First-principles data

formula  space group  system  method  remark  result
HBr adsorbed on bare β-Si3N4(10-10)  -  coverage 0.76 per nm², reacted: split into Br (on Si) and H (on N), 1 Br-H bond opened  HSE06-D3//r²SCAN+rVV10  not checked against measurements; other products may be lower  reactive adsorption energy E$_{ads}$ vs. gas-phase adsorbate (more negative = stronger binding) -4.27 eV
In-Zn-O in the amorphous phase (In:Zn at. ratio 1:2)  -  O atom (of those within 4 Å) whose 1s level changes most at an O vacancy (charge 0)  r²SCAN with a full core hole  such values missed their lab check; a learned potential made the glass; some sites may ionize in a larger cell; some sites aren't minima in HSE06; some sites include a lasting rearrangement of the glass  E$_{onset}$(defect) − E$_{onset}$(defect-free) for the O K edge of the same atom, averaged over the 8 sites bound to 2 In and 2 Zn -0.31 eV; E$_{onset}$(defect) − E$_{onset}$(defect-free) for the O K edge of the same atom, averaged over the 3 sites bound to 1 In and 2 Zn -0.13 eV; E$_{onset}$(defect) − E$_{onset}$(defect-free) for the O K edge of the same atom, averaged over the 9 sites bound to 1 In and 3 Zn -0.27 eV; O K-edge absorption centroid shift relative to the same atom without the defect, averaged over 26 sites 0.01 eV; defect-induced shift of the O K-edge XAS centroid for the same atom (lowest of 26 sites) -0.23 eV; O K-edge XANES centroid shift vs. the same atom without the defect (max of 26 sites) 0.37 eV
InGaZnO$_4$ in a low-density amorphous state at 4.75 g/cm³  -  In atom (neighbours O at 2.08, 2.09, 2.10, 2.20 and 2.27 Å; nearest metal Zn at 3.04 Å; 4.8 Å from the defect) at an O vacancy holding one H (charge 0; as H on metal; the missing O was bonded to 2 In and 1 Ga; nearest metals Ga at 1.8 Å, In at 2.3 Å, Zn at 2.9 Å, In at 3.0 Å and Ga at 3.1 Å)  HSE06 on r²SCAN geometries  not checked against measurements; a learned potential made the glass; this method's Ga and In couplings were 30 to 70% too small in two measured radicals; the isotropic part lacks core polarization; this form is never the stable one in HSE06  isotropic ¹¹⁵In HFCC 181 MHz; principal hyperfine parameter A$_{ii}$ of ¹¹⁵In (smallest in magnitude) 177 MHz; ¹¹⁵In HFCC (intermediate-magnitude principal component) 177 MHz; principal hyperfine parameter A$_{ii}$ of ¹¹⁵In (largest in magnitude) 189 MHz
cubic diamond (carbon)  -  defect pair of Ge at a substitutional site and S at a substitutional site (Ge$_{\mathrm{C}}$–S$_{\mathrm{C}}$), charge -1, spin 1/2, about Cs symmetry, nucleus: S with 3 C at 1.71 to 1.97 Å and 1 Ge at 1.98 Å, part of the defect, 1.97 Å from the atom with the most spin  PBEsol on HSE06 geometries  -  C$_Q$(³³S) -14.6 MHz; spin density integrated over the atom's Voronoi cell 0.227 electrons
NbB$_2$ (niobium diboride)  P6/mmm  vacancy-mediated migration of Al, on Nb's site, paired with a vacancy of Nb  optB86b-vdW on r²SCAN geometries  not checked against measurements; activation energies built on it missed their lab check  barrier to migration parallel to the (001) plane 5.10 eV; upper limit on the migration energy for diffusion in all three dimensions 8.02 eV; maximum saddle-point energy of the dopant-moving jumps, with the lowest dopant–vacancy pair as zero 1.22 eV
regular Si-Si bond near the SiO$_2$/relaxed Si$_{0.25}$Ge$_{0.75}$(001) interface  -  0.7 Å into the Si0.25Ge0.75 from interface 2, total charge 0, reaction: Si-Si + NH3 → Si-NH2 + H-Si  HISS  one path at one site in one model; an end point may not be fully relaxed; not checked against measurements  energy change from the isolated neutral site and gaseous NH$_3$ to the final state 0.40 eV
F on N's site with added H near the interface of Si3N4 on the polar faces of GaN  -  6.1 Å into the GaN from interface 1, the Ga face, (0001), of GaN against Si3N4  DFT-r2SCAN  one site in one model; not checked against measurements  ΔE$_{rxn}$ for passivation at E$_F$ = (E$_C$ + E$_V$)/2 of GaN (molecular H$_2$ reservoir, negative = exothermic) 0.74 eV
Si on Ga's site with added H near the interface of pseudomorphic Al0.25Ga0.75N on GaN(0001)  -  4.2 Å into the Al0.25Ga0.75N from interface 1, the Ga face, (0001), of GaN against Al0.25Ga0.75N  DFT-HSE06  one site in one model; the passivant doesn't stay bonded at the defect; its depth differs with its charge; this method missed its lab check  E$_t$ − E$_v$ (+2/0), GaN 2.44 eV
wurtzite ZnO with Ga on 12.5% of the cation sites and compensating vacancies on 6.25% of the cation sites  -  stress-free, one quasi-random Zn39Ga6O48 cell  DFT-PBEsol  the same calculation in HSE06 missed its lab check  calculated bandgap (counting any defect levels) 0.73 eV
clean (100) surface of TiN  -  surface Ti atom (bonded to H and 5 N; 0.1 Å below the adsorbate-free surface's top heavy atom) beside reacted SiH3Cl (split into SiH3 (on N and Ti) and Cl (on Ti)), coverage 0.86 per nm²  r²SCAN on r²SCAN+rVV10 geometries  other products may be lower  ground-state q$_{Bader}$(Ti) 1.79 e; Bader charge of Ti with the core hole (hole charge included) 1.42 e
bare Ag(111)  -  ordered monolayer of the phosphonic acid C12H24F3O3P (R-PO(OH)2 → RPO3H* + ½ H2, R = 12,12,12-trifluorododecyl), 3.97 molecules per nm², 2 per cell  rev-vdW-DF2  -  N$_{gauche}$ in the tails 0 per cell; mean count of surface attachment bonds 3 per molecule; average O–Ag bond length (molecule–surface) 2.38 angstrom
rhombohedral diantimony tritelluride  R$\bar{3}$m  Fe interstitial (Fe$_{\mathrm{i}}$)  r²SCAN+rVV10  -  r$_{min}$(Fe–Te), charge state q = +2 2.74 angstrom; r$_{min}$(Fe–Te), charge state q = +1 2.76 angstrom; r$_{min}$(Fe–Te), charge state q = 0 2.43 angstrom